Relaxed structures from a DFT study of Be on Ga's site next to interstitial Be in GaN (P63mc)

They can include metastable forms, forms that only their symmetry keeps from distorting, and reference structures, such as a clean host or a free molecule. Many lattices were held, and may come from another functional. Learned potentials proposed many of the starting structures, and made any amorphous part.

A supercell with the defect (2 Be, 35 Ga and 36 N atoms, charge +1), relaxed in r2SCAN:
73
Lattice="-7.9599 2.7574 5.1846 7.9599 -2.7574 5.1846 4.7759 8.2721 5.1846" pbc="T T T"
N -0.016 1.843 1.939
Ga -1.6 0.913 2.575
Ga 1.574 0.946 2.585
N 6.357 -1.837 4.534
N -1.59 0.913 4.529
N 1.599 0.901 4.535
N 4.773 0.911 4.538
N -3.164 3.711 4.522
N 0.004 3.664 4.546
N 3.167 3.702 4.546
Ga 4.739 -0.959 5.149
Ga -3.169 1.859 5.138
Ga 0.007 1.818 5.179
Ga 3.178 1.84 5.173
Ga 6.368 1.815 5.187
Ga -1.567 4.604 5.177
Ga 1.57 4.602 5.186
Ga 4.756 4.608 5.199
Ga 3.101 7.368 5.193
N 4.755 -0.943 7.114
N 0.003 1.832 7.129
N 3.185 1.84 7.123
N 6.366 1.82 7.145
N -3.144 1.88 7.085
N -4.777 4.594 7.131
N -1.58 4.612 7.135
N 1.597 4.599 7.144
N 3.165 7.339 7.144
N 6.318 7.393 7.087
N 4.772 4.596 7.157
N 0.002 7.285 7.192
N 7.959 4.634 7.288
Ga 7.956 6.631 7.662
Ga -1.586 0.927 7.772
Ga 1.599 0.908 7.752
Ga 4.758 0.897 7.753
Ga 7.957 0.904 7.782
Ga 6.308 3.627 7.757
Ga 9.612 3.631 7.759
Ga -3.169 3.703 7.769
Ga 0.006 3.669 7.775
Ga 3.179 3.668 7.785
Ga -4.761 6.425 7.775
Ga -1.599 6.427 7.843
Ga 1.604 6.421 7.843
Ga 4.766 6.443 7.776
Ga -0.002 9.147 7.758
Be 7.956 4.797 9.068
N 7.957 6.381 9.611
N 1.594 0.931 9.704
N 0.014 3.68 9.73
N 3.238 3.687 9.74
N 4.781 6.433 9.726
N -3.248 9.198 9.73
N -0.013 9.191 9.741
N 6.581 3.783 9.785
N 9.337 3.781 9.786
N -1.595 6.438 9.797
N 1.589 6.435 9.796
Ga 6.4 7.311 10.337
Ga -1.636 10.126 10.325
Ga -0.006 1.834 10.354
Ga 3.188 1.84 10.36
Ga 1.616 4.578 10.376
Ga 4.852 4.607 10.382
Ga -0.001 7.365 10.41
Ga 3.2 7.355 10.375
Be 7.96 4.116 10.843
N 1.594 4.579 12.335
N 4.792 4.587 12.335
N 6.381 7.33 12.303
N 3.189 7.351 12.335
Ga 4.788 6.43 12.96

A supercell with the defect (2 Be, 35 Ga and 36 N atoms, charge +1), relaxed in HSE06:
73
Lattice="-7.9599 2.7574 5.1846 7.9599 -2.7574 5.1846 4.7759 8.2721 5.1846" pbc="T T T"
N -0.015 1.843 1.94
Ga -1.6 0.914 2.575
Ga 1.575 0.946 2.584
N 6.357 -1.837 4.535
N -1.59 0.914 4.53
N 1.599 0.902 4.536
N 4.773 0.912 4.538
N -3.164 3.71 4.523
N 0.004 3.664 4.546
N 3.166 3.702 4.547
Ga 4.74 -0.959 5.148
Ga -3.169 1.858 5.14
Ga 0.006 1.818 5.178
Ga 3.178 1.84 5.172
Ga 6.367 1.816 5.186
Ga -1.566 4.601 5.178
Ga 1.568 4.599 5.187
Ga 4.755 4.608 5.197
Ga 3.103 7.37 5.194
N 4.755 -0.942 7.115
N 0.002 1.831 7.13
N 3.185 1.839 7.125
N 6.366 1.822 7.146
N -3.147 1.878 7.087
N -4.777 4.595 7.131
N -1.581 4.61 7.136
N 1.597 4.598 7.145
N 3.166 7.34 7.145
N 6.321 7.393 7.089
N 4.773 4.595 7.157
N 0.002 7.285 7.196
N 7.959 4.633 7.29
Ga 7.956 6.627 7.665
Ga -1.588 0.926 7.771
Ga 1.598 0.909 7.752
Ga 4.758 0.898 7.752
Ga 7.957 0.905 7.781
Ga 6.309 3.629 7.753
Ga 9.609 3.632 7.755
Ga -3.17 3.702 7.768
Ga 0.006 3.669 7.775
Ga 3.179 3.667 7.784
Ga -4.762 6.426 7.775
Ga -1.6 6.426 7.839
Ga 1.605 6.42 7.839
Ga 4.768 6.443 7.775
Ga -0.003 9.149 7.756
Be 7.956 4.791 9.071
N 7.958 6.383 9.611
N 1.595 0.931 9.706
N 0.013 3.68 9.731
N 3.237 3.687 9.74
N 4.781 6.433 9.726
N -3.247 9.198 9.731
N -0.012 9.192 9.741
N 6.58 3.783 9.785
N 9.337 3.781 9.786
N -1.596 6.439 9.795
N 1.59 6.435 9.795
Ga 6.4 7.311 10.336
Ga -1.634 10.127 10.327
Ga -0.005 1.834 10.354
Ga 3.189 1.841 10.36
Ga 1.616 4.579 10.375
Ga 4.851 4.61 10.382
Ga -0.002 7.365 10.399
Ga 3.2 7.356 10.373
Be 7.96 4.117 10.841
N 1.594 4.581 12.336
N 4.791 4.587 12.336
N 6.38 7.33 12.304
N 3.188 7.351 12.335
Ga 4.787 6.43 12.96

A supercell with the defect (2 Be, 35 Ga and 36 N atoms, charge +1), relaxed in PBEsol:
73
Lattice="-7.9599 2.7574 5.1846 7.9599 -2.7574 5.1846 4.7759 8.2721 5.1846" pbc="T T T"
N -0.015 1.842 1.939
Ga -1.6 0.914 2.575
Ga 1.575 0.946 2.586
N 6.358 -1.837 4.535
N -1.59 0.913 4.53
N 1.6 0.9 4.537
N 4.772 0.91 4.538
N -3.164 3.711 4.523
N 0.004 3.663 4.545
N 3.166 3.702 4.546
Ga -3.168 1.859 5.141
Ga 4.739 -0.96 5.151
Ga 0.006 1.817 5.179
Ga 3.178 1.84 5.173
Ga 6.367 1.815 5.186
Ga -1.566 4.605 5.177
Ga 1.568 4.603 5.186
Ga 4.755 4.608 5.197
Ga 3.102 7.368 5.192
N 4.755 -0.942 7.115
N 0.002 1.832 7.129
N 3.184 1.84 7.124
N 6.366 1.818 7.144
N -3.145 1.879 7.088
N -4.777 4.594 7.131
N -1.581 4.612 7.135
N 1.596 4.6 7.143
N 3.165 7.339 7.143
N 6.32 7.393 7.09
N 4.77 4.597 7.156
N 0.002 7.291 7.201
N 7.959 4.631 7.28
Ga 7.956 6.63 7.668
Ga -1.587 0.926 7.774
Ga 1.598 0.909 7.753
Ga 4.758 0.897 7.754
Ga 7.958 0.904 7.782
Ga 6.305 3.626 7.751
Ga 9.614 3.629 7.753
Ga -3.17 3.703 7.769
Ga 0.005 3.67 7.774
Ga 3.178 3.668 7.784
Ga -4.76 6.425 7.775
Ga -1.599 6.428 7.842
Ga 1.604 6.421 7.842
Ga 4.767 6.443 7.777
Ga -0.002 9.151 7.762
Be 7.955 4.78 9.057
N 7.957 6.373 9.62
N 1.594 0.931 9.705
N 0.013 3.679 9.729
N 3.237 3.686 9.739
N 4.781 6.433 9.726
N -3.247 9.198 9.73
N -0.012 9.194 9.743
N 6.579 3.783 9.781
N 9.338 3.781 9.782
N -1.597 6.438 9.796
N 1.59 6.434 9.796
Ga 6.401 7.309 10.339
Ga -1.635 10.127 10.328
Ga -0.006 1.834 10.355
Ga 3.188 1.84 10.361
Ga 1.616 4.578 10.375
Ga 4.851 4.607 10.38
Ga -0.002 7.365 10.404
Ga 3.2 7.355 10.374
Be 7.96 4.132 10.84
N 1.595 4.577 12.333
N 4.792 4.587 12.333
N 6.381 7.332 12.304
N 3.191 7.352 12.334
Ga 4.789 6.43 12.961

A supercell with the defect (2 Be, 35 Ga and 36 N atoms, charge +1), relaxed in RPBE:
73
Lattice="-7.9599 2.7574 5.1846 7.9599 -2.7574 5.1846 4.7759 8.2721 5.1846" pbc="T T T"
N -0.015 1.842 1.939
Ga -1.6 0.913 2.575
Ga 1.575 0.946 2.587
N 6.358 -1.837 4.537
N -1.59 0.914 4.53
N 1.601 0.894 4.538
N 4.77 0.906 4.54
N -3.161 3.714 4.523
N 0.005 3.662 4.546
N 3.164 3.704 4.546
Ga -3.169 1.861 5.141
Ga 4.736 -0.966 5.152
Ga 0.008 1.816 5.179
Ga 3.177 1.841 5.173
Ga 6.367 1.813 5.184
Ga -1.563 4.612 5.176
Ga 1.565 4.611 5.185
Ga 4.754 4.608 5.197
Ga 3.098 7.367 5.191
N 4.755 -0.942 7.116
N 0.002 1.832 7.129
N 3.184 1.841 7.124
N 6.366 1.817 7.143
N -3.145 1.878 7.09
N -4.777 4.593 7.131
N -1.581 4.614 7.135
N 1.596 4.602 7.142
N 3.164 7.339 7.142
N 6.319 7.391 7.092
N 4.769 4.597 7.156
N 0.002 7.297 7.191
N 7.959 4.63 7.28
Ga 7.956 6.628 7.674
Ga -1.586 0.926 7.775
Ga 1.598 0.909 7.752
Ga 4.757 0.897 7.754
Ga 7.958 0.904 7.783
Ga 6.301 3.624 7.751
Ga 9.618 3.627 7.753
Ga -3.169 3.703 7.77
Ga 0.006 3.671 7.772
Ga 3.176 3.669 7.784
Ga -4.759 6.424 7.775
Ga -1.596 6.429 7.841
Ga 1.601 6.423 7.841
Ga 4.766 6.443 7.777
Ga -0.002 9.152 7.764
Be 7.956 4.767 9.047
N 7.957 6.346 9.634
N 1.595 0.931 9.705
N 0.014 3.68 9.728
N 3.24 3.687 9.739
N 4.78 6.433 9.726
N -3.25 9.198 9.73
N -0.013 9.194 9.745
N 6.586 3.789 9.783
N 9.33 3.787 9.784
N -1.596 6.438 9.797
N 1.588 6.435 9.796
Ga 6.403 7.303 10.341
Ga -1.636 10.126 10.328
Ga -0.005 1.834 10.355
Ga 3.189 1.84 10.361
Ga 1.618 4.577 10.373
Ga 4.855 4.606 10.379
Ga -0.002 7.365 10.409
Ga 3.199 7.356 10.373
Be 7.96 4.166 10.831
N 1.595 4.576 12.333
N 4.793 4.587 12.332
N 6.382 7.332 12.305
N 3.192 7.353 12.334
Ga 4.79 6.429 12.961
